beta-Si3N4 (P63/m), C on N's site next to a vacancy of N, on the N site with 3 Si neighbours at a mean 1.73 Å and the N site with 3 Si neighbours at a mean 1.74 Å, net spin 0 μB at charge 0 and 1 μB at charge -1; HISS (remark: one vibration describes it poorly; from an extrapolated curve; such barriers missed their lab check, and real ones can be far lower); classical electron capture barrier at charge 0 from the configuration coordinate diagram 0.13 eV
anatase TiO2, Al on the Ti site (Al_Ti), total spin moment of 2 μB in the +1 charge state and 1 μB in the 0 charge state; HISS (remark: the same atoms are lower as another defect; the carrier changes its orbital on the way; the host also self-traps holes; from an extrapolated curve; such barriers missed their lab check, and real ones can be far lower); height of the crossing point above the initial-state minimum in the configuration coordinate diagram, hole capture at q = 0 0.02 eV
4H-SiC, H in an interstitial position next to As on the Si site (H_i–As_Si), h configuration on the Si sublattice, M(q = +2) = 0 μ_B, M(q = +1) = 1 μ_B, with the q = +1 state metastable; DD-r2SCAN (remark: one charge is never the lowest (negative U); the pair isn't bound at some charges; one vibration describes it poorly; such barriers missed their lab check, and real ones can be far lower); height of the crossing point above the initial-state minimum in the configuration coordinate diagram, hole capture at q = +1 0.09 eV
wurtzite AlN (P63mc), vacant N site next to Ca on the Al site (Va_N–Ca_Al), total spin moment of 0 μB in the 0 charge state and 1 μB in the -1 charge state; DD-r2SCAN (remark: from an extrapolated curve; such barriers missed their lab check, and real ones can be far lower); classical electron capture barrier at charge 0 from the configuration coordinate diagram 0.14 eV
β-Ga2O3, Se on the O site (Se_O), O site in a shell of 4 Ga, mean radius 2.01 Å, charge states +4 and +3 with net moments of 0 μB and 1 μB respectively, the +3 state being metastable; HSE06 (remark: it has rearranged away from the named sites; one charge is never the lowest (negative U); an unsure charge correction; from an extrapolated curve; such barriers missed their lab check, and real ones can be far lower); classical electron capture barrier at charge +4 from the configuration coordinate diagram 0.01 eV; Marcus activation energy for electron capture by the defect in charge state +4 0.00 eV
monoclinic HfO2 (P21/c), Ti on Hf's site next to interstitial N, net spin 0 μB at charge +1 and 1 μB at charge 0, in a metastable form at charge 0; HSE06 (remark: one charge is never the lowest (negative U); such barriers missed their lab check, and real ones can be far lower); classical electron capture barrier at charge +1 from the configuration coordinate diagram 0.38 eV; Marcus activation energy for electron capture by the defect in charge state +1 0.37 eV
bixbyite In2O3 (Ia-3), vacant O site next to Hf on the In site (Va_O–Hf_In), In site in a shell of 6 O, mean radius 2.19 Å, charge states +3 and +2 with net moments of 0 μB and 1 μB respectively; HISS (remark: the pair isn't bound at some charges; from an extrapolated curve; such barriers missed their lab check, and real ones can be far lower); classical electron capture barrier at charge +3 from the configuration coordinate diagram 0.03 eV; Marcus activation energy for electron capture by the defect in charge state +3 0.04 eV
zincblende GaAs (F-43m), vacant Ga site next to Zn on the Ga site (Va_Ga–Zn_Ga), total spin moment of 1 μB in the -1 charge state and 0 μB in the -2 charge state; HSE06 (remark: the same atoms are lower as another defect; the spin is unsure; the pair isn't bound at some charges; from an extrapolated curve; such barriers missed their lab check, and real ones can be far lower); classical electron capture barrier at charge -1 from the configuration coordinate diagram 0.48 eV; Marcus activation energy for electron capture by the defect in charge state -1 0.58 eV; height of the crossing point above the initial-state minimum in the configuration coordinate diagram, hole capture at q = -2 0.24 eV; ΔE_b for h⁺ capture (Marcus), initial charge state -2 0.14 eV
MgO (Fm-3m), Tc on Mg's site, net spin 1 μB at charge 0 and 0 μB at charge -1; HISS (remark: the carrier changes its orbital on the way; such barriers missed their lab check, and real ones can be far lower); classical electron capture barrier at charge 0 from the configuration coordinate diagram 0.07 eV; Marcus activation energy for electron capture by the defect in charge state 0 0.07 eV
rutile stannic oxide (P4₂/mnm, tetragonal), Re substituting for Sn, net magnetization 0 μB (q = +3), 1 μB (q = +2); HISS (remark: such barriers missed their lab check, and real ones can be far lower); classical electron capture barrier at charge +3 from the configuration coordinate diagram 1.23 eV; Marcus activation energy for electron capture by the defect in charge state +3 1.23 eV; height of the crossing point above the initial-state minimum in the configuration coordinate diagram, hole capture at q = +2 0.02 eV; ΔE_b for h⁺ capture (Marcus), initial charge state +2 0.02 eV
low quartz (SiO2), vacant Si site next to P on the Si site (Va_Si–P_Si), total spin moment of 2 μB in the +1 charge state and 1 μB in the 0 charge state; HSE06 (remark: one vibration describes it poorly; from an extrapolated curve; such barriers missed their lab check, and real ones can be far lower); classical electron capture barrier at charge +1 from the configuration coordinate diagram 0.39 eV
diamond cubic Si, Bi on a lattice site next to Au on a lattice site (Bi_Si–Au_Si), total spin moment of 0 μB in the 0 charge state and 1 μB in the -1 charge state; HSE06 (remark: the spin is unsure; such barriers missed their lab check, and real ones can be far lower); classical electron capture barrier at charge 0 from the configuration coordinate diagram 0.27 eV; Marcus activation energy for electron capture by the defect in charge state 0 0.21 eV; ΔE_b for h⁺ capture (Marcus), initial charge state -1 0.85 eV
tetragonal SrTiO3 (I4/mcm), Cu on the Ti site (Cu_Ti), total spin moment of 1 μB in the +2 charge state and 0 μB in the +1 charge state; HISS (remark: a lower electronic state was found; the carrier changes its orbital on the way; depends on the cell's size; may include a distortion of the host itself; from an extrapolated curve; such barriers missed their lab check, and real ones can be far lower); height of the crossing point above the initial-state minimum in the configuration coordinate diagram, hole capture at q = +1 0.11 eV
ordered Hf0.5Zr0.5O2 (Pc), Rh on the Hf site (Rh_Hf), total magnetic moment 1 μB for q = -2 and 0 μB for q = -3, metastable configuration at q = -3; DD-r2SCAN (remark: a lower electronic state was found; one vibration describes it poorly; such barriers missed their lab check, and real ones can be far lower); classical electron capture barrier at charge -2 from the configuration coordinate diagram 0.01 eV; Marcus activation energy for electron capture by the defect in charge state -2 0.00 eV
rutile GeO2 (P42/mnm), Ru on Ge's site, net spin 3 μB at charge +1 and 2 μB at charge 0; HSE06 (remark: such barriers missed their lab check, and real ones can be far lower); classical electron capture barrier at charge +1 from the configuration coordinate diagram 1.61 eV; Marcus activation energy for electron capture by the defect in charge state +1 1.65 eV; height of the crossing point above the initial-state minimum in the configuration coordinate diagram, hole capture at q = 0 0.01 eV; ΔE_b for h⁺ capture (Marcus), initial charge state 0 0.01 eV
alpha-Al2O3 (R-3c), N on O's site next to a vacancy of O, net spin 1 μB at charge +2 and 0 μB at charge +1, in a metastable form at charge +2; DD-r2SCAN (remark: such barriers missed their lab check, and real ones can be far lower); height of the crossing point above the initial-state minimum in the configuration coordinate diagram, hole capture at q = +1 0.27 eV; ΔE_b for h⁺ capture (Marcus), initial charge state +1 0.23 eV